Formula & System & Method & Remark & Result \\
\hline
wurtzite zinc oxide & complex formed by O-site N and a Zn vacancy defect (N$_{\mathrm{O}}$–Vac$_{\mathrm{Zn}}$), charge 0, spin 1/2, about C1 symmetry, nucleus: Zn with 3 O at 1.96 to 1.99 Å and 1 N at 1.99 Å, 1.99 Å from the atom with the most spin & DD-PBE0 on HSE06 geometries & this charge is never the stable one & net spin on the atom (in its Voronoi cell) 0.011 electrons \\
dissociation of adsorbed cyclo[C(CH$_2$CH$_3$)CH$_2$CH$_2$CH$_2$CH$_2$] into cyclo[C(CH$_2$CH$_3$)CH$_2$CH$_2$CH$_2$CH]* and H* on Al/Ir-terminated IrAl(110) & - & rev-vdW-DF2 & this method missed its lab check & activation barrier from the adsorbed reactant 0.49 eV \\
a free-standing (001) film of 6 cation layers cut from polar orthorhombic (Pca21) HfO2 & polar axis c, 1×2 cell, with 2 × (OH⁻ added on the positive face and H⁺ added on the negative face), doped with 1 La for Hf and 1 F for O per 52 Å² cell, dopants in the outermost cation layer at the polarization's positive face & r²SCAN+rVV10 & this method missed its lab check & segregation energy from the film's middle (negative if favorable) -1.595 eV per La \\
Si$_3$N$_4$-covered Si(001) & N atom (bonded to 3 Si at 1.71 to 1.84 Å; 2.4 Å from the defect's centre; 3.0 Å into the amorphous Si3N4 from the interface) at interstitial H (charge -1; 1.1 Å into the amorphous Si3N4 from the interface) in a stack & HSE06 ΔSCF & atoms' shifts narrowly missed their lab check; one small model of the interface & core-level N 1s binding-energy shift (relative to the mean line inside the amorphous Si3N4 without the defect) -1.25 eV \\